First-principles data

crystal; space group; case; method; remark; isotropic component of the ¹⁷⁷Hf hyperfine tensor [MHz]; ¹⁷⁷Hf anisotropic hyperfine parameter b (A∥ = a + 2b) [MHz]
monoclinic HfO2; P21/c; lanthanum–hydrogen complex (La_Hf–H_i), charge -1, spin 1/2, about C1 symmetry, nucleus: Hf with 7 O at 2.07 to 2.27 Å, 3.15 Å from the atom with the most spin; PBEsol on HSE06 geometries; "hardly checked against measurements for such a metal; this charge is never the stable one; the orbital term is left out, and may be large; the isotropic part lacks core polarization"; -11.5; 6.13